{"formula": "oP10-FeB4", "case": "+3% [010] uniaxial strain, lateral dimensions fixed", "xc": "WC", "DOS near EF (about ±0.2 eV) [states/eV per atom]": 0.353}
{"formula": "TaNi2P2", "sg": "P-3m1", "xc": "rSCAN", "DOS near EF (about ±0.2 eV) [states/eV per atom]": 0.514}
{"formula": "hafnium ruthenium carbide (HfRu3C)", "sg": "Pm-3m, cubic", "case": "(110) in-plane biaxial strain of +1.6%, no out-of-plane cell relaxation", "xc": "r2SCAN", "DOS near EF (about ±0.2 eV) [states/eV per atom]": 0.285, "E_strained − E_unstrained [meV/atom]": 13.82, "mean in-plane normal stress in the tension-positive convention [GPa]": 10.05}
{"formula": "strontium platinum gallium silicide (SrPtGa2Si)", "sg": "I4mm, tetragonal", "case": "P = 5 GPa", "xc": "SCAN", "DOS near EF (about ±0.2 eV) [states/eV per atom]": 0.360}